First-principles data

Task: estimate the HSE06-D3(BJ)//r2SCAN+rVV10 result for the reaction O-H* + MoO2Cl2 → O-MoO2Cl* + HCl at a full inhibitor layer of bis(dimethylamino)dimethylsilane (bound by SiMe2(NMe2)2 + H* → SiC4H12N* + C2H7N; 0.7 per nm²) on methylated a-SiO2 representing SiOCH, with surface densities of 2.8 nm⁻² for Si-CH3 and 1.4 nm⁻² for OH (1.45 nm² periodic slab model) (remark: not checked against measurements; one patch of a glass that a learned potential made; the slab may have a lower form).
Answer: apparent barrier (transition state vs. separated reactants) 0.52 eV, ΔE‡ (from the adsorbed state) 1.20 eV, adsorbed-product state energy with respect to the isolated reactants -0.12 eV and E(separated products) − E(separated reactants) 0.18 eV

Task: estimate the a collision-limit estimate on r2SCAN-D4//PBE0-D3(BJ) result for the gas-phase reaction Y(NEtMe)3 → Y(NEtMe)2 + NEtMe (remark: not checked against measurements).
Answer: common logarithm of an upper bound on the high-pressure-limit rate constant in s⁻¹ at 200 °C -15.1, common logarithm of an upper bound on the high-pressure-limit rate constant in s⁻¹ at 300 °C -8.8 and common logarithm of an upper bound on the high-pressure-limit rate constant in s⁻¹ at 400 °C -4.4

Q: What does rev-vdW-DF2//r2SCAN+rVV10 give for a full inhibitor layer of trimethoxy(propyl)silane (bound by Si(nPr)(OMe)3 → SiC5H13O2* + CH3O*) on bare TiN(100) (1.78 nm² cell, 1.7 molecules per nm²) (remark: r2SCAN+rVV10 missed its lab check on layers' densities and losses; its electronic state is in doubt)?
A: The average reaction energy per molecule is -1.53 eV and the ΔEr of re-attaching the weakest-held molecule is -1.38 eV.

Task: estimate the ωB97M-V/C-PCM//B3LYP-D4 with no outer waters result for the conversion of [Hf(OH)4(H2O)2] to [Hf(H3SiO4)(OH)3(H2O)2] in water with uptake of H4SiO4 and release of H2O (ligand, in any protonation state: silicate) (remark: not checked against measurements, and ωB97M-V/SMD's mean absolute error on binding constants is 8.1 log units).
Answer: log K at 25 °C 5.6

Task: estimate the rev-vdW-DF2 result for Re on Mo's site in free-standing monolayer 2H-MoSe2.
Answer: stable defect charge q (EF = midgap) 1 e

Q: What does HSE06 on r2SCAN geometries give for a Ga atom (bonded to 4 O; 3.09 Å from the defect) at interstitial H (charge -1; as H on metal; nearest metals In at 1.8 Å, Ga at 2.1 Å, Ga at 3.1 Å, Ga at 3.4 Å and Ga at 3.7 Å) in amorphous In-Ga oxide (In:Ga = 1:2) (remark: such values missed their lab check; a learned potential made the glass; usually not the lowest form at this charge)?
A: The ⁷¹Ga quadrupolar coupling constant C_Q is -22.7 MHz.

Q: What does RPBE//rev-vdW-DF2 give for the reaction Ni(CH2CHCH2)(Cp)* + H* → Ni(CH2CHCH2)* + CpH* on Al/Ni-terminated NiAl(110) (remark: this method puts whole depositions too far uphill)?
A: The reaction energy with each species adsorbed separately is 0.10 eV.

Q: What does CCSD(T)//ωB97X-D3(BJ) give for the electron-induced loss of a singly charged chlorine cation from gas-phase RhClBr leaving neutral RhBr and 2 free electrons (remark: not checked against measurements)?
A: The reaction threshold energy from thermochemistry at 0 K is 15.98 eV.

Q: What does ωB97M-V//ωB97X-D3(BJ) give for the gas-phase dissociation Ta(iPr)Cl4⁻ → TaCl4 + iPr⁻ (remark: not checked against measurements)?
A: The reaction energy for dissociation at 0 K is 4.60 eV.

Task: estimate the LAK on r2SCAN geometries result for an O atom (bonded to 1 In, 1 Ga and 2 Zn; to 1 In, 2 Ga and 1 Zn without the defect; 3.53 Å from the defect) at interstitial H (charge -1; as a hydroxyl; nearest metals Zn at 2.4 Å, Ga at 2.5 Å, Ga at 2.5 Å, In at 2.7 Å and Zn at 3.2 Å) in am-InGaZnO4 (remark: such values missed their lab check; a learned potential made the glass; metals trap two of the electrons, and in HSE06 such forms are almost never as stable as charge +1; includes a lasting rearrangement of the glass).
Answer: ¹⁷O NMR quadrupolar coupling parameter C_Q 3.84 MHz

Q: What does rev-vdW-DF2 give for RuF adsorbed on N-precovered Ru(0001) with 5.9 N atoms per nm² (periodic surface cell of 1.02 square nanometres)?
A: The net Bader charge of the adsorbate is 0.50 e, the adsorbate-induced work function change is 0.13 eV and the largest harmonic frequency of the adsorbed species is 618 cm-1.

Task: estimate the PBEsol on HSE06 geometries result for a vacancy on the N sublattice (VN) in sinoite (disilicon dinitride oxide) (charge 0, spin 1/2, about C1 symmetry, nucleus: Si with 1 O at 1.62 Å and 3 N at 1.72 to 1.73 Å, 3.04 Å from the atom with the most spin) (remark: a lower, rearranged state exists; the state is in doubt).
Answer: Voronoi spin population of the atom 0.009 electrons

Q: What does CCSD(T)//PBE0-D3(BJ) give for the gas-phase reaction GaMe2(NEtMe) → GaHMe2 + MeN=CHMe (remark: not checked against measurements)?
A: The one-step enthalpic barrier at 298 K is 151.2 kJ mol⁻¹.

Task: estimate the optB88-vdW//rev-vdW-DF2 result for the reaction Rh(C2H4)2(Cp)* → Rh(C2H4)2* + (Cp)* on Rh(111) (remark: this method puts whole depositions too far uphill).
Answer: reaction energy with each species adsorbed separately -1.87 eV

Task: estimate the r2SCAN result for the vacancy-P pair (VGa–PN) in wurtzite gallium(III) nitride (most stable configuration of each charge state) (remark: not checked against measurements).
Answer: Ω_rel for q = -3 with EF at the valence-band maximum 11.7 Å3, relaxation volume of the defect with charge -3, electron chemical potential at the CBM -5.4 Å3, change in formation energy per unit tensile biaxial strain in the (001) plane for charge state -3 with the Fermi level at the valence band maximum -119 meV/%, rate of change of the formation energy with uniaxial-stress tensile strain along [100], q = -3, Fermi energy at the valence band edge, lowest value over orientations -58 meV/% and formation energy change per unit tensile strain under [100] uniaxial stress, highest value over orientations, q = -3, EF at the valence band maximum -31 meV/%

Q: What does HSE06-D3(BJ)//r2SCAN+rVV10 give for the reaction SiCl2(g) → SiCl2* (addition to dangling bonds; the Si atom bridges the two sites) at the two atoms of one dimer (bare Si and bare Si) on 2×1-reconstructed Si(001), otherwise H-terminated (2.36 nm² simulation cell) (remark: not checked against measurements)?
A: The energy change on going from the separated reactants to the product is -2.86 eV.

Q: What does HISS give for an O vacancy near the a-HfO2/monolayer-WSe2 interface (depth in a-HfO2 = 2.0 Å, relative to interface 1) (remark: one site in one model; one charge is only metastable; the defect moves or rebonds away from this site; includes a wider rearrangement of the stack; a lower structure may be missing; the same calculation in HSE06 missed its lab check)?
A: The CTL (+2/+1) referenced to the VBM of single-layer WSe2 is 2.15 eV and the CTL (+2/0) referenced to the VBM of single-layer WSe2 is 1.94 eV.

Q: What does a collision-limit estimate on PBE0-D3(BJ) give for the gas-phase reaction BCl2(OiPr) → BCl(OiPr) + Cl (remark: not checked against measurements)?
A: The common logarithm of an upper bound on the high-pressure-limit rate constant in s⁻¹ at 200 °C is -37.2, the common logarithm of an upper bound on the high-pressure-limit rate constant in s⁻¹ at 300 °C is -27.7 and the common logarithm of an upper bound on the high-pressure-limit rate constant in s⁻¹ at 400 °C is -21.0.

Q: What does HSE06 on r2SCAN geometries give for an additional ruthenium atom in the amorphous ZrO2 matrix (lowest-energy site per supercell, averaged over supercells) (remark: not checked against measurements; a learned potential made the glass)?
A: The charge-state transition level (+3/+4) referenced to the VBM is 1.88 eV, the charge-state transition level (+2/+3) referenced to the VBM is 2.53 eV, the charge-state transition level (+1/+2) referenced to the VBM is 3.45 eV, the charge-state transition level (0/+1) referenced to the VBM is 3.71 eV and the charge-state transition level (−1/0) referenced to the VBM is 4.45 eV.

Task: estimate the r2SCAN+rVV10//rev-vdW-DF2 result for the (210) surface of NiSi2 (nickel disilicide) in Fm-3m (outer planes as cut: Ni/Si2/Ni/Si2 at depths of 0.0/0.6/1.2/1.8 Å) (remark: not checked against measurements).
Answer: vacuum work function 4.56 eV
As measured, NiSi2 (Fm-3m) has a work function of 5.03 eV.

Q: What does r2SCAN+rVV10 on rescaled rev-vdW-DF2 geometries give for W substituting for one Al atom at a depth of 2.2 Å in Al/Ir-terminated IrAl(110) (remark: the same calculation in rev-vdW-DF2 missed its lab check on pure metals)?
A: The energy to replace one aluminum atom with tungsten using the elemental solids as reservoirs is 2.53 eV and the segregation energy E_seg with respect to the same type of site at a depth of 4.4 Å (negative if this site is favoured) is -1.08 eV.

Q: What does ωB97X-D3(BJ) give for gaseous Fe(allyl)2 (name: bis(allyl)iron)?
A: The ZPVE is 3.844 eV.

Q: What does scalar-relativistic r2SCAN give for a neutral K atom interacting with a neutral Zn atom in vacuum (lowest-energy state found, separate α and β spatial orbitals)?
A: The expectation value of the total spin-squared operator S² at r = 3 Å is 0.76 and the expectation value of the total spin-squared operator S² at r = 3.25 Å is 0.76.

Q: What does r2SCAN-D4//ωB97X-D3(BJ) give for the gas-phase abstraction Ru(cymene)(tmm) + H → Ru(cyclo[C(CH(CH3)2)CHCHC(CH2)CHCH])(tmm) + H2 (cymene: p-cymene, tmm: trimethylenemethane) (remark: the same calculation in ωB97M-V missed its lab check on transition metals' reaction enthalpies)?
A: The molar reaction enthalpy ΔrH at T = 298 K is -72.1 kJ mol⁻¹.